{"formula": "gas-phase silylation reaction RhH(CO)4 + SiH4 → Rh(SiH3)(CO)4 + H2", "xc": "ωB97M-V//ωB97X-D3(BJ)", "remark": "not checked against measurements", "enthalpy of reaction at 298 K [kJ mol⁻¹]": -26.8, "Gibbs free energy of reaction at 100 °C and 1 bar [kJ mol⁻¹]": -17.4, "Gibbs free energy of reaction at 200 °C and 1 bar [kJ mol⁻¹]": -14.8, "Gibbs free energy of reaction at 300 °C and 1 bar [kJ mol⁻¹]": -12.5, "Gibbs free energy of reaction at 400 °C and 1 bar [kJ mol⁻¹]": -10.4}